DFT results

At the WC level, neutral interstitial Li in B1 MgS (supercell size: 32 atoms, chemical potential limit: S-rich) (remark: doubtful: it includes the strain energy of another functional's geometry) shows a defect formation energy of 1.8 eV.
According to LDA, the (110) facet of L10 GaMn (7.5 Å thick film) has a mean distance to the nearest neighbour of 2.526 Å, a distance between the film's outermost nuclei of 5.862 Å and a shortest distance between two atoms of 2.490 Å.